Computed values

Q: What does r²SCAN give for Cr4CuGeS8 (F-43m)?
A: The G is 36.1 GPa, the Young's modulus of elasticity is 95.0 GPa, the Poisson's ratio is 0.31, the ρ is 4.00 g/cm3, the K is 85.0 GPa and the A^U is 0.01.

Task: estimate the r²SCAN result for Ni3Fe (R-3m).
Answer: ε_2^inter(0.5 eV) 67, ε_2^inter(0.75 eV) 39, ε_2^inter(1 eV) 25, ε_2^inter(1.25 eV) 24, ε_2^inter(1.5 eV) 25 and ε_2^inter(2 eV) 22

Q: What does r2SCAN + SOC give for CsMoO11N3 (C2)?
A: The SOC-induced valence-band spin splitting is 2 meV and the spin splitting of the conduction band is 0.00 meV.

Q: What does r²SCAN give for AlPt2Ba (Pmmn)?
A: The ε_2^inter(3 eV) is 10 and the ε_2^inter(5 eV) is 4.1.

Task: estimate the r²SCAN result for Ga5InMg7 (Imm2).
Answer: G 15.6 GPa, Young's modulus of elasticity 42.2 GPa, Poisson's ratio 0.35, ρ 3.96 g/cm3, K 48.0 GPa and A^U 0.09

Task: estimate the r²SCAN result for In2AuPt (P-3m1).
Answer: principal EFG component V_zz at the In site 10.3 ×10²¹ V/m², In quadrupolar asymmetry parameter η_Q 0.00, absolute value of eQV_zz/h at the indium nucleus 192 MHz and highest NQR transition frequency for In 32.0 MHz

Task: estimate the r²SCAN result for Ca3IrCu (Pmmn).
Answer: width of the photon-energy range with hyperbolic dispersion 0.00 eV and avg. Im ε_inter for λ from 800 to 2500 nm 29

Q: What does r2SCAN+rVV10 give for La6Ge2AsSe3 (C2/m)?
A: The C11 is 150 GPa, the C12 is 23.8 GPa, the C13 is 27.1 GPa, the C22 is 120 GPa, the C23 is 61.4 GPa and the C33 is 113 GPa.